wurtzite ZnO (P63mc), Bi on Zn's site, charge +2, spin 1/2, about C3v symmetry, nucleus: Zn with 4 O at 1.92 to 2.05 Å, 2.05 Å from the atom with the most spin, mean of 6 alike
functional: PBEsol on HSE06 geometries
remark: another electronic state than HSE06's; not a gapped ground state in this method; the isotropic part lacks core polarization
isotropic hyperfine coupling constant of ⁶⁷Zn: -1.05 MHz
⁶⁷Zn anisotropic hyperfine constant b (A∥ = a + 2b): 0.14 MHz

α-quartz SiO₂(0001) surface with 9.7 geminal silanols/nm², band of the O-H stretch of hydrogen-bonded OH bonded to Si (the higher in wavenumber of 2 such; 2 modes per cell) at the reacting site before the step O-H* + HfCl4 → O-HfCl3* + HCl, 1.4 nm² cell
functional: r²SCAN+rVV10
remark: not checked against measurements
infrared intensity per cell for polarization perpendicular to the surface: 0.0 km/mol

a-InGaZnO (In:Ga:Zn = 2:3:1), In atom (neighbours O at 2.09, 2.10, 2.10 and 2.25 Å; nearest metal Ga at 3.21 Å; 2.03 Å from the defect) with the most spin in its sphere at an O vacancy with one H 3.3 Å away (charge 0; as H on metal; the missing O was bonded to 2 In, 1 Ga and 1 Zn; the metals nearest to the vacant site are In at 1.9 Å, In at 2.0 Å, In at 2.6 Å, In at 2.8 Å and Ga at 3.4 Å)
functional: LAK on r²SCAN geometries
remark: not checked against measurements; a learned potential made the glass; the isotropic part lacks core polarization; this form is never the stable one in HSE06
isotropic hyperfine interaction with the indium-115 nucleus: 1905 MHz
principal hyperfine parameter A_ii of ¹¹⁵In (smallest in magnitude): 1851 MHz
intermediate-magnitude principal value of the ¹¹⁵In hyperfine tensor: 1855 MHz
largest-magnitude principal value of the ¹¹⁵In hyperfine tensor: 2008 MHz

substitutional carbon on the silicon site in the vicinity of the polar-face 4H-SiC/SiO₂ interface, 1.4 Å into the 4H-SiC from interface 2, the C face, (000-1), of 4H-SiC against SiO2
functional: TASK
remark: one site in one model; shallow levels aren't counted; includes a wider rearrangement of the stack
favored charge state with the Fermi energy at the 4H-SiC VBM: 2 e
stable charge state at the CBM of 4H-SiC: 0.00 e

rutile GeO2 (P42/mnm), vacancy of O, net spin 0 μB at charge +2 and 1 μB at charge +1
functional: HISS
remark: one charge is never the lowest (negative U); such values missed their lab check
energy released on relaxing charge state +2 from the equilibrium geometry of charge state +1 to its own: 1.57 eV
Huang–Rhys factor S for relaxation in charge state +2 from the geometry of charge state +1: 34
effective phonon energy at charge +2, +2/+1 configuration coordinate: 41 meV
effective phonon energy at charge +1, +2/+1 configuration coordinate: 46 meV
full width at half maximum of the emission band at 0 K for hole capture at charge +1: 0.68 eV

otherwise H-covered diamond(001)-2×1, reaction SiH2(g) → SiH2* (addition to dangling bonds; one Si atom bonds to the bare site) at a bare C atom, a neighbouring C bears H, 1.01 nm² cell
functional: r²SCAN+rVV10
interatomic distance of the newly created Si-C bond in the reaction product: 1.90 angstrom

an O dangling bond (backed by one Si) with Cl in place of the O near the interface of SiO2 on Si0.5Ge0.5(001) strained to Si, 5.5 Å into the amorphous SiO2 from interface 1
functional: r²SCAN
remark: one site in one model; not checked against measurements
energy of the passivation reaction with Cl₂ and O₂ molecules as atom reservoirs, Fermi level at the mid-gap of Si₀.₅Ge₀.₅, exothermic < 0: -0.08 eV

amorphous W₅₀Si₂₀N₃₀ with one added Zr atom, relaxed from the largest voids, mean over sites
functional: RPBE on r²SCAN geometries
remark: the same calculation in r2SCAN missed its lab check; a learned potential made the glass; single hops understate the barrier to diffusion
minimum migration energy for one hop: 2.08 eV
solution energy at the saddle point of the lowest-barrier hop, relative to bulk Zr: 1.09 eV

hydrolytic cleavage of the Si–N bond in water, aided by H₃PO₄, at a SiH-NH vertex of the otherwise H-capped Si₄(NH)₆ cage used to model silicon nitride, 3 further explicit waters, etchant at 1 mol/L, associative path
functional: PBE0-D3(BJ)/SMD//B3LYP-D4
remark: this method missed its lab check; no saddle was found, so a constrained structure stands in for it
ΔG_TS1 relative to the sum of the isolated reactants (Si–O bond making, T = 25 °C): 0.6 kJ/mol

diffusion of the pair of substitutional W and a vacancy on Al sites along the Σ5 (310)[001] symmetric tilt grain boundary in CsCl-type RhAl
functional: GGA-PBEsol
remark: not checked against measurements; not relaxed in its magnetic state
E_seg relative to the same defect in bulk RhAl (negative = bound): -1.29 eV

Si2CN4 (Aea2), Ru on C's site
functional: r²SCAN
nearest-neighbor Ru-N distance (charge state +2): 1.70 angstrom
Δr(Ru) from the lattice site, q = +2: 1.13 angstrom
nearest-neighbor Ru-N distance (charge state +1): 1.69 angstrom
Δr(Ru) from the lattice site, q = +1: 1.02 angstrom
nearest-neighbor Ru-N distance (charge state -1): 1.74 angstrom
Δr(Ru) from the lattice site, q = -1: 1.19 angstrom

bare (-111) surface of monoclinic ZrO₂, surface Zr atom (bonded to 6 O, and to C of the adsorbate; 0.9 Å below the adsorbate-free surface's top heavy atom) beside intact adsorbed ZnEt2, coverage 0.75 per nm²
functional: r²SCAN ΔSCF on r²SCAN+rVV10 geometries
remark: its lab check passed, but had no case like this; less sure for a transition metal in a compound
Zr 3d5/2 CLS relative to the substrate component: -0.03 eV
Zr 3d5/2 CLS in the initial-state approximation, relative to the substrate peak: -0.01 eV
final-state term of ΔE_B(Zr 3d5/2) relative to the substrate peak: -0.02 eV

interstitial C at the coincidence interface of Si-terminated NiSi2(111) with N-terminated TiN(111), one solute atom per 0.88 nm², matched at 7:12 surface cells, rotated by 10.9°, TiN strained by -2.8% and -2.8%
functional: r²SCAN
remark: not checked against measurements; an idealized interface, with no sites tried inside the TiN; the conductor would break within itself first; the fracture surfaces are metastable
ΔE_FS of an interstitial solute, bulk NiSi₂ site to TiN fracture surface (negative if bound): -3.35 eV

aqueous cleavage of the B-O bond of BF2-OSi(OH)3 (a cluster model of borosilicate glass) by HO2⁻ (keeping its O-O bond), 3 further explicit waters, etchant at 1 mol/L, associative path
functional: ωB97M-V/C-PCM//B3LYP-D4
remark: this method missed its lab check; no saddle was found, so a constrained structure stands in for it
Gibbs free energy of the first transition state (B-O bond formation and 2 H transfers) relative to the separated reactants at 25 °C: -20.5 kJ/mol
TS3 free energy vs. free reactants (B-O bond rupture, 25 °C): -8.3 kJ/mol

reaction 5 MoCl5(g) + 3 SiCl4(g) + 37/2 H2(g) → Mo5Si3(s) + 37 HCl(g)
functional: optB88-vdW//rev-vdW-DF2
remark: this method missed its lab check, putting depositions too far uphill
ZPE-uncorrected reaction energy (electronic energies only): 11.90 eV
ΔG at 200 °C with each gas at 1 bar: 4.50 eV
ΔG at 300 °C with each gas at 1 bar: 2.95 eV
ΔG at 400 °C with each gas at 1 bar: 1.42 eV

O at an interstitial site near the interface between the MoS₂ monolayer and its amorphous Al₂O₃ overlayer, 0.2 Å into the monolayer MoS2 from interface 1, bonded to 1 S at charge 0, bonded to 1 Al + 1 S at charge -2
functional: HSE06+D3(BJ)
remark: one site in one model; one charge is only metastable; includes a wider rearrangement of the stack; not converged with the cell's size; this method missed its lab check
optical charge transition level from -2 to -1 with respect to the VBM of single-layer MoS₂, positive upward: 1.98 eV
relaxation energy after the vertical transition from charge -2 to -1: 0.25 eV
configuration-coordinate difference ΔQ between the -1 and -2 charge states: 1.8 amu^½ Å

ZnEt2 adsorbed on fluorinated hexagonal La2O3(0001), with 15.0 F per nm², coverage 0.83 per nm², intact
functional: r²SCAN+rVV10
remark: one of several forms of this termination; the surface is metastable, as it has a lower form
minimum C-La distance between adsorbate C and surface La: 3.08 angstrom
minimum H-La distance between adsorbate H and surface La: 2.62 angstrom
largest-magnitude change in Zn-C bond length on adsorption (signed): 0.034 angstrom

reaction Zr(CH3O)(MeCp)* → Zr(MeCp)* + CH3O* on Si-terminated ZrSi2(021) (axes c < a < b)
functional: r²SCAN+rVV10//rev-vdW-DF2
remark: the same calculation in rev-vdW-DF2 missed its lab check
E_TS − E_IS, with the adsorbed reactant as initial state: 0.70 eV

extra Au atom in amorphous fluorosilicate glass (SiOF) with 7% F, mean over cells' lowest sites
functional: PBEsol on r²SCAN geometries
remark: not checked against measurements; the glass is a bond-switching model; charge or spin leaves the guest in some cells; an electronic state is unsure; inside a band
(+3/+2) defect level above the top of the valence band: -1.58 eV

indium zinc oxide (amorphous, 1 In per 3 Zn), Zn atom (bonded to 4 O; 2.35 Å from the defect) at interstitial H (charge +1; as a hydroxyl; nearest metals Zn at 2.3 Å, Zn at 2.5 Å, In at 2.6 Å, In at 2.9 Å and Zn at 2.9 Å)
functional: LAK on r²SCAN geometries
remark: such values missed their lab check; a learned potential made the glass; includes a lasting rearrangement of the glass
C_Q(⁶⁷Zn): 26.0 MHz

amorphous InGaZnO₄ with 6.9 OH groups/nm², W atom (in C8H18N2W; bonded to 2 N, and to 2 O of the surface) of the adsorbed product of the step O-H* + O-W(NtBu)2(NMe2)* → (O)2W(NtBu)2* + HNMe2 (earlier: W(NtBu)2(NMe2)2 binds at O-H and loses NMe2 as HNMe2), coverage 0.86 per nm²
functional: PBEsol ΔSCF on r²SCAN+rVV10 geometries
remark: its lab check passed, but had no case like this; one small patch, and a learned potential made the glass; the surface is metastable, as it has a lower form; its calibration, in a metal, may not carry over; the product may have lower forms; less sure for a transition metal in a compound
W 4f7/2 binding energy (referenced to the vacuum level of the adsorbate-free surface, calibrated to one measured line): 38.21 eV

zinc-blende indium(III) phosphide (F-43m), N–vacancy defect pair (N_P–Vac_P), in its lowest form at each charge
functional: DD-r²SCAN
relaxation volume ΔV_rel of the -1 charge state, Fermi energy at the valence band edge: -48.0 Å3
relaxation volume of the defect with charge -1, electron chemical potential at the CBM: -62.0 Å3
(dE_f/dε_∥)_min over orientations, (001) biaxial strain, tension positive, q = -1, E_F = E_VBM: 104 meV/%
maximum dE_f/dε over defect orientations for biaxial tensile strain in the (001) plane, q = -1, E_F at the VBM: 354 meV/%
strain sensitivity of the defect formation energy under [110] uniaxial tensile stress, signed minimum over orientations (q = -1, Fermi level at VBM): 44 meV/%
strain coefficient of the formation energy (tension positive) for uniaxial loading along [110] with free lateral relaxation, most positive over orientations, charge -1, Fermi level at E_V: 177 meV/%

3C-carborundum, Y on the Si site (Y_Si), charge +1, 2 unpaired electrons, no free-carrier scattering, 1e20 defects/cm³
functional: HSE06 (partly with r²SCAN force constants) + T-matrix and Boltzmann transport
remark: the same calculation in r2SCAN missed its lab check on dopants that give free carriers; the defect's scattering is probably a little low; leaves out scattering by the defect's spin or reorientation; may not be converged in the phonon mesh; from a small supercell, whose images affect the defect strongly
κ_lat(200 K): 209 W/(m·K)
κ_lat(400 K): 145 W/(m·K)
κ_lat(600 K): 112 W/(m·K)

uptake of one C₄H₆O₅ by [TaO(OH)₄(H₂O)]⁻ in water, releasing 3 H₂O and forming [Ta(C₄H₃O₅)(OH)₃]⁻, ligand, in any protonation state: L-malate
functional: ωB97M-V/SMD//B3LYP-D4 with 12 explicit outer waters
remark: not checked against measurements, and ωB97M-V/SMD's mean absolute error on binding constants is 2.5 log units
common logarithm of the reaction equilibrium constant at 25 °C: 11.7
Δ_rG° at 25 °C: -66.9 kJ/mol

β-ZrF4(-111), ligand transfer F* + In(CH3)3 → CH3* + InF(CH3)2, which hands CH3 to a top Zr atom (originally bonded to 6 F), 1.80 nm² cell
functional: r²SCAN+rVV10
new carbon–zirconium bond length in the product: 2.18 angstrom

reaction Hf(CH3O)(MeCp)2(NH)* → Hf(CH3O)(MeCp)2N* + H* on Hf/N-terminated HfN(100)
functional: optB88-vdW//rev-vdW-DF2
remark: this method puts whole depositions too far uphill
ΔE_rxn (species adsorbed separately): -0.30 eV

wurtzite AlN (P63mc), Ge on Al's site next to a vacancy of N, net spin 0 μB at charge -2 and 1 μB at charge -3
functional: HSE
configuration-coordinate difference ΔQ between the q = -2 and q = -3 equilibrium geometries: 2.57 amu^½ Å
largest atomic displacement between the -2 and -3 charge states: 0.31 angstrom

amorphous In-Ga-Zn oxide (In:Ga:Zn = 1:1:4), O atom (neighbours Zn at 1.93 Å (which has 3 O), Zn at 1.96 Å (4 O), Zn at 1.97 Å (4 O), Zn at 2.13 Å (5 O); 2.8 Å from the defect) at an O vacancy holding two H (charge 0; as two H on metals; the missing O was bonded to 1 In, 1 Ga and 2 Zn; nearest metals Ga at 1.8 Å, Zn at 2.1 Å, In at 2.4 Å, Zn at 2.6 Å and Ga at 3.3 Å)
functional: LAK ΔSCF on r²SCAN geometries
remark: not checked against measurements; a learned potential made the glass
O 1s XPS binding energy shift vs. the mean over O atoms in the defect-free film: -0.04 eV

bare (100)-oriented MgO surface, ordered monolayer of C6H6O (R-OH → RO* + H*, R = phenyl, H* on a surface anion), 3.25 molecules per nm², 2 per cell
functional: optB88-vdW on rev-vdW-DF2 geometries
remark: this kind of calculation missed its lab check; such changes were mostly too negative; protons moved, so the layer isn't quite the equation's product
work function shift ΔΦ on coating (vacuum-level step, excluding band bending): 0.59 eV

gallium zinc oxide (amorphous, 1 Ga per 5 Zn), O atom (bonded to 1 Ga and 3 Zn; 3.77 Å from the defect) at interstitial H (charge -1; as a hydroxyl; nearest metals Zn at 2.4 Å, Zn at 2.5 Å, Zn at 2.5 Å, Zn at 2.8 Å and Zn at 3.1 Å)
functional: LAK on r²SCAN geometries
remark: such values missed their lab check; a learned potential made the glass; it may ionize in a larger cell; metals trap two of the electrons, and in HSE06 such forms are almost never as stable as charge +1
¹⁷O NMR quadrupolar coupling parameter C_Q: -2.57 MHz

Ge dangling bond back-bonded to three Ge atoms near the SiO₂/Ge(001) interface, 1.1 Å into the Ge from interface 2, total charge 0, reaction: Ge• + HF → Ge-F + H
functional: RPBE
remark: one path at one site in one model; a route with other bond changes is lower; not checked against measurements
transition-state energy, E_TS, with the bare neutral dangling bond and HF in the gas phase as the energy zero: 2.13 eV

monoclinic HfO2 (P21/c), Br on O's site, charge +2, spin 1/2, on the O site with 3 Hf at a mean 2.08 Å, about C1 symmetry, nucleus: O with 3 Hf at 2.12 to 2.30 Å and 1 Br at 2.34 Å, with the most spin
functional: r²SCAN on HSE06 geometries
remark: this charge is never the stable one; in a test radical the isotropic part was over 25% off the all-electron value
¹⁷O isotropic hyperfine coupling constant: -78.1 MHz
¹⁷O dipolar hyperfine coupling T (A∥ = a_iso + 2T): -83.9 MHz